Simulation summary

PBEsol predicts that ZrTa2C [No. 65] (-1% biaxial strain parallel to (001)) (remark: without LO-TO splitting) has a highest Γ-point phonon frequency of 751 cm^-1. r2SCAN predicts that α-cristobalite SiO2 [No. 92] (+1% biaxial strain parallel to (100)) has a strain-induced change in total energy of -0.001 meV/atom and an average in-plane normal stress (+ tensile, − compressive) of 0.412 GPa. LDA predicts that ordered In0.75Ga0.25P0.75As0.25 [No. 38] (+2% biaxial strain parallel to (001)) has a strain-induced change in total energy of 5.679 meV/atom and an average in-plane normal stress (+ tensile, − compressive) of 1.865 GPa. r2SCAN gives PdNiIn2 [Fm-3m] a DOS within ~0.2 eV of EF of 0.377 states/eV per atom and an average Fermi velocity of 9.269 10⁵ m/s.